1. SrAuSn (No. 129), with the lattice vectors of SrRhSn: HSE N(E) within ~0.2 eV of EF 0.486 states/eV per atom
2. Y5Co4Cu (No. 123): r²SCAN N(E) within ~0.2 eV of EF 0.536 states/eV per atom, spin polarization ratio near the Fermi energy 6.13 %, largest on-site spin moment 1.371 μ_B
3. MgScAgNi (No. 216): SOGGA N(E) within ~0.2 eV of EF 0.683 states/eV per atom, Fermi-surface average of vF 5.325 10⁵ m/s
4. W3N (No. 182), with the lattice vectors of Ti3N: HSE N(E) within ~0.2 eV of EF 0.400 states/eV per atom
5. AgScGa (P63/mmc): LDA N(E) within ~0.2 eV of EF 0.666 states/eV per atom
6. In2Al2As3N (No. 38): BLYP N(E) within ~0.2 eV of EF 0.139 states/eV per atom
7. BaCuGaGe2 (No. 119), with the lattice vectors of BaAgGaGe2: rev-vdW-DF2 N(E) within ~0.2 eV of EF 0.333 states/eV per atom
8. TiCuCoAl (No. 216): r²SCAN (remark: doubtful: a missing or small moment may come from starting with too little spin, or none) N(E) within ~0.2 eV of EF 0.855 states/eV per atom, Fermi-surface average of vF 2.575 10⁵ m/s
9. Ru3CuAl2 (No. 156): r²SCAN N(E) within ~0.2 eV of EF 0.866 states/eV per atom, orientationally averaged unscreened plasma frequency 4.307 eV, ab-plane unscreened plasma frequency 4.739 eV, free-carrier plasma energy in the c direction 3.275 eV, (ρλ)_avg over directions 9.264 10⁻¹⁶ Ω m², ρλ perpendicular to the c-axis 7.767 10⁻¹⁶ Ω m²
10. Si7C (Amm2), -3% biaxial strain in the (010) plane, other dimensions held: LDA N(E) within ~0.2 eV of EF 0.146 states/eV per atom
11. Ba2PdAuP2 (No. 187), at 4 gigapascals: GGA-PBEsol (remark: doubtful: the average over energy may be far from the value at the Fermi level itself, and can even change the other way) N(E) within ~0.2 eV of EF 0.226 states/eV per atom
12. CuP (No. 63), with the lattice vectors of RuP: mBEEF N(E) within ~0.2 eV of EF 0.394 states/eV per atom